r2SCAN+SOC run on C2SiZr (Pmn2_1), using the TiSiC2 cell parameters finished: calculated smallest direct gap = 0.709 eV